Calculated properties

| Compound | Space group | Case | Method | Remark | Result |
|---|---|---|---|---|---|
| CH₃CHI on the (0001) surface of ruthenium precovered with 2.9 PF₃ species per nm² | - | cell cross-section 1.02 nm^2 | rev-vdW-DF2 | an adsorbed state may be short-lived | shortest bond from adsorbate H to surface Ru 1.99 Å; shortest bond from adsorbate I to surface Ru 2.66 Å; longest C-H bond length within the adsorbate 1.22 Å; C-C bond length within the adsorbate 1.42 Å; C-I bond length within the adsorbate 2.09 Å |
| gas-phase reaction of CoCl₂ with HI giving the oxidative-addition product CoHCl₂I | - | - | ωB97X-D3(BJ) | - | Hirshfeld charge on the Co in the first reactant 0.44 e; I-H distance (reacting bond in the second reactant) 1.61 Å; I-H Mayer bond order (reacting bond in the second reactant) 0.99; Hirshfeld charge on the I in the second reactant -0.06 e |
| Y-doped InGaZnO₄ (R3m, 11.1% of Zn sites substituted, 1.4×10²¹ cm⁻³) | - | crystalline, Ga and Zn in distinct layers, ordered neutral dopants, lattice constants fixed at pristine r2SCAN values, SOC neglected | LAK on r²SCAN geometries | not checked against measurements | dopant scattering potential for electrons (rms matrix element times cell volume, between states 0.73 Å⁻¹ apart and 1.51 eV from the band edge) 7 eV Å³ |
| gaseous O3 | - | N₂ bath gas at 100 Pa, reactant at 10 Pa | unimolecular rate theory on CCSD(T)//PBE0-D3(BJ) | the same calculation in ωB97M-V missed its lab check on main-group rates; the program warned about an electronic state | log10 of an upper bound on the total one-step unimolecular decomposition rate in s⁻¹ (100 °C) -4.2; log10 of an upper bound on the total one-step unimolecular decomposition rate in s⁻¹ (200 °C) -1.6; log10 of an upper bound on the total one-step unimolecular decomposition rate in s⁻¹ (300 °C) 0.1; log10 of an upper bound on the total one-step unimolecular decomposition rate in s⁻¹ (400 °C) 1.3; temperature at which an upper bound on the total one-step unimolecular decomposition rate reaches 0.01 s⁻¹ 180 °C |
| Al₂O₃ on (0001)-oriented GaN | - | interstitial H (charge -1; 2.7 Å into the GaN from the interface at the Ga face (0001) of GaN; nearest its centre are H at 0.0 Å, Ga at 1.8 Å and Ga at 1.9 Å) in a stack | PBEsol on HSE06 geometries | atoms' shifts narrowly missed their lab check; one small model of the interface; the glass has partly ordered | initial-state N 1s binding-energy shift caused by the defect (mean over 2 atoms 2.4 Å from the defect's centre, the higher in value of 2 sorts there) -0.66 eV; initial-state Ga 2p binding-energy shift caused by the defect (one atom 2.4 Å from the defect's centre) -0.34 eV; initial-state Ga 2p binding-energy shift caused by the defect (one atom 2.5 Å from the defect's centre) -0.35 eV; initial-state Ga 2p binding-energy shift caused by the defect (one atom 2.6 Å from the defect's centre) -0.35 eV; initial-state Ga 2p binding-energy shift caused by the defect (one atom 3.7 Å from the defect's centre) -0.41 eV; initial-state Ga 2p binding-energy shift caused by the defect (mean over 2 atoms 3.8 Å from the defect's centre) -0.38 eV |
| Ag | No. 225 | under uniaxial tension along [111], all other stress components relaxed | RPBE | not checked against measurements; in r2SCAN an instability sets in before the peak | engineering tensile strain at the peak stress 20 % |
| O interstitial near the Si(001) interface with HfSiO₄ | - | 7.1 Å into the amorphous HfSiO4 from interface 2, the lower (001) face of Si against HfSiO4, bonded to 1 Hf + 1 O at charge 0, bonded to 1 Hf + 1 Si at charge -2 | hybrid DFT (HSE06) | one site in one model | net spin moment (charge state 0) 0.00 μB; length of the O atom's shortest bond, to O (charge state 0) 1.459 Å; intrinsic atomic orbital (IAO) charge of the O atom (charge state 0) -0.42 e |
| HfO2 | Pca21 | Al on Hf's site next to N on O's site, charge +3, at a 3-fold site of O, C1 symmetry, local vibrational mode: the highest of 2 | HSE06 at r²SCAN's lattice | its lab check passed, but had no case like this | harmonic wavenumber 1243 cm-1 |